Computed values

Compound, Case, Theory, Remark, Attractive interaction energy with a neighbouring W vacancy (negative if repulsive) [eV]
In substituting for W in amorphous WSi2, "mean across local environments, one per site", RPBE on r2SCAN geometries, not checked against measurements; a learned potential made the glass; some hops differ from the host atom's; only 2 sites gave a value; sites were chosen for an easy hop of the host's atom, 0.46